{"compound": "TiCoSe4", "space_group": "P2/m", "method": "r²SCAN+rVV10", "imaginary part of the interband dielectric function at 0.5 eV": 15, "imaginary part of the interband dielectric function at 0.75 eV": 13, "imaginary part of the interband dielectric function at 1 eV": 12, "imaginary part of the interband dielectric function at 1.25 eV": 15, "imaginary part of the interband dielectric function at 1.5 eV": 16, "imaginary part of the interband dielectric function at 2 eV": 12}